Simulation summary

According to RPBE, interstitial F atom at a basal edge dislocation with b = 1/3⟨11-20⟩ in Co (cobalt metal) (space group P6_3/mmc) (b = 1/3⟨11-20⟩, line direction ⟨1-100⟩, slip plane (0001), one defect per 8.7 Å of dislocation line) (remark: the same calculation in r2SCAN missed its lab check in other metals) has a binding energy to the dislocation (positive if they attract) of 1.30 eV.

According to DFT-PBEsol, Nb on Rh's site at the 1/2⟨110⟩ 60° dislocation in Rh (space group Fm-3m) (Burgers vector 1/2⟨110⟩, line along ⟨110⟩, glide plane (111), one defect per 8.0 Å of line) (remark: the same calculation in r2SCAN missed its lab check in other metals) has a binding energy to the dislocation (positive if they attract) of 0.42 eV.

According to HSE06 on r2SCAN geometries, fluorine interstitial at the 90-degree C-core basal-plane Shockley partial in SiC (carborundum) (space group P6_3mc) (4H polytype, Burgers vector 1/3⟨1-100⟩, line along ⟨11-20⟩, glide plane (0001), core structure: glide set, with the single-period reconstruction, one defect per 12.3 Å of line) (remark: the same calculation in r2SCAN missed its lab check in Si; the clean core has a lower form, which was corrected for; the core shifts or is rebuilt, so it depends on the defects' spacing) has a binding energy to the dislocation (positive if they attract, Fermi level at mid-gap, charge +2 at the core and -1 in the bulk) of 2.61 eV, a binding energy to the dislocation (positive if they attract, charge +1) of 3.72 eV and a binding energy to the dislocation (positive if they attract, charge -1) of 1.59 eV.

According to RPBE on PBEsol geometries, N interstitial at the (1/2)⟨110⟩ dislocation of 60° character in Ir (iridium) (space group Fm-3m) (1/2⟨110⟩(111) slip system, dislocation line along ⟨110⟩, one defect every 8.1 Å along the dislocation) (remark: the same calculation in r2SCAN missed its lab check in other metals) has a binding energy to the dislocation (positive if they attract) of 1.59 eV.

According to DFT-PBEsol, Ge substituting for Ru at the basal ⟨a⟩ edge dislocation in Ru (elemental ruthenium) (space group P6_3/mmc) (b = 1/3⟨11-20⟩, line direction ⟨1-100⟩, slip plane (0001), one defect per 9.3 Å of dislocation line) (remark: the same calculation in r2SCAN missed its lab check in other metals) has a binding energy to the dislocation (positive if they attract) of 1.42 eV.

According to HSE06 on r2SCAN geometries, a vacant nitrogen site at a threading dislocation of mixed edge and screw character (Burgers vector a+c) in AlN (aluminium nitride) (space group P6_3mc) (b = (1/3)⟨11-23⟩, u = [0001], gliding on (1-100), lowest-energy core of those found, linear defect density 1/(10.0 Å)) (remark: the same calculation in r2SCAN missed its lab check in Si; may not be converged with the cell's size) has a binding energy to the dislocation (positive if they attract, charge +1) of 2.66 eV, a binding energy to the dislocation (positive if they attract, charge +3) of 4.94 eV, a binding energy to the dislocation (positive if they attract, charge +2) of 3.75 eV, a binding energy to the dislocation (positive if they attract, charge -1) of 4.56 eV and a binding energy to the dislocation (positive if they attract, charge -2) of 6.08 eV.

According to HSE06 on r2SCAN geometries, interstitial Zn at the Frank partial of interstitial type in Si (space group Fd-3m) (Burgers vector 1/3⟨111⟩, line along ⟨110⟩, fault plane (111), core structure: 5/7 ring, with every atom fourfold, one defect per 15.4 Å of line) (remark: the same calculation in r2SCAN missed its lab check) has a binding energy to the dislocation (positive if they attract, Fermi level 0.19 eV above the valence band) of 0.91 eV and a binding energy to the dislocation (positive if they attract, Fermi level 0.8 eV above the valence band) of 1.51 eV.

At the RPBE on PBEsol geometries level, substitutional Y on the Mo site at the 1/2⟨111⟩ edge dislocation in Mo (molybdenum) (space group Im-3m) (1/2⟨111⟩(110) slip system, dislocation line along ⟨112⟩, one defect every 7.7 Å along the dislocation) (remark: the same calculation in r2SCAN missed its lab check in other metals) shows a binding energy to the dislocation (positive if they attract) of 1.76 eV.

At the dielectric-dependent r2SCAN hybrid on r2SCAN geometries level, Cr_Ga at an a-type edge threading dislocation in GaN (gallium mononitride) (space group P6_3mc) (Burgers vector 1/3⟨11-20⟩, line along [0001], glide plane (1-100), core structure: 5/7 ring, one defect per 10.4 Å of line) (remark: the same calculation in r2SCAN missed its lab check in Si) shows a binding energy to the dislocation (positive if they attract, Fermi level 51% of the way up the gap, charge 0 at the core and +1 in the bulk) of 0.69 eV.

At the r2SCAN on PBEsol geometries level, substitutional Sn on the Ta site at the 1/2⟨111⟩ edge dislocation in Ta (elemental tantalum) (space group Im-3m) (1/2⟨111⟩(110) slip system, dislocation line along ⟨112⟩, one defect every 8.0 Å along the dislocation) (remark: this method missed its lab check) shows a binding energy to the dislocation (positive if they attract) of 0.10 eV.

At the DFT-r2SCAN level, S substituting for As at the As-core Lomer edge dislocation in GaAs (gallium monoarsenide) (space group F-43m) (Burgers vector 1/2⟨110⟩, line along ⟨110⟩, glide plane (001), core structure: 5/7 ring, one defect per 16.0 Å of line) (remark: this method missed its lab check in Si; includes the potential of a charged line, which depends on the cell; the crystal between the cell's cores is strongly sheared) shows a binding energy to the dislocation (positive if they attract, Fermi level 0.24 eV above the valence band) of 0.39 eV and a binding energy to the dislocation (positive if they attract, Fermi level 0.37 eV above the valence band) of 0.39 eV.

According to DFT-r2SCAN, Si on In's site at the In core of the 30° Shockley partial in InP (space group F-43m) (Burgers vector 1/6⟨112⟩, line along ⟨110⟩, glide plane (111), core structure: glide set, with its core atoms paired along the line, one defect per 16.7 Å of line) (remark: this method missed its lab check in Si; includes the potential of a charged line, which depends on the cell) has a binding energy to the dislocation (positive if they attract, charge +1) of 0.71 eV.